Computed values

crystal	symmetry	method	ΔEf [eV/atom]	expt.
Tl4ZrTi2O8	C2/m, no. 12	r2SCANh	-2.4	-
germanium monosulfide	R3m, no. 160	r2SCAN+D4	-0.2	GeS (orthorhombic, Pnma): formation enthalpy = -69 kJ/mol
ThNBr	P4/nmm	revTPSS	-2.0	-
HfTiSi	Fmmm, no. 69	DFT-r2SCAN	-0.7	-
neodymium diantimonide	Cmce, no. 64	r2SCAN+rVV10	-1.0	-
Sr2PaP3	C2/m, no. 12	r2SCAN+rVV10	-1.4	-
Mg2SnGeP4	I-4	DFT-HSE06	-0.4	-
Pm2GeO5	P21/c, no. 14	DFT-r2SCAN	-3.1	-
Lu4GeMo3O14	R3, no. 146	r2SCAN+U	-2.9	-
Mg2NbO2F3	Pmn21, no. 31	DFT-r2SCAN	-3.4	-
CaDyTiNbO4N2	Pc, no. 7	DFT-r2SCAN	-2.8	-
Tl2SrSb4Si4O20	P-31m, no. 162	r2SCAN+rVV10	-2.2	-
CsTaB2O6	Pmn21, no. 31	r2SCAN+rVV10	-2.8	-
Zr2TaNb6Pb	P4/mmm	DFT-r2SCAN	0.0	-
Ba6Sn2OS	P21/c, no. 14	DFT-r2SCAN	-1.5	-
sodalite-type tetracalcium trialuminate	-	DFT-r2SCAN	-3.3	-
YSi3O	P-3m1, no. 164	DFT-r2SCAN	-1.4	-
PtSiS	Pbca	r2SCAN+rVV10	-0.8	-
As2TeS	Imm2, no. 44	r2SCAN+rVV10	0.0	-
2H-NbSe2	P63/mmc	DFT-r2SCAN	-1.0	-
LiCo4FeO8	F-43m, no. 216	r2SCAN+U	-1.5	-
Cr5C4N	Amm2, no. 38	DFT-r2SCAN	-0.1	-
YBiTe	P4/nmm, no. 129	r2SCAN+rVV10	-1.2	-
Ta2VRe2	I4mm, no. 107	DFT-r2SCAN	-0.4	-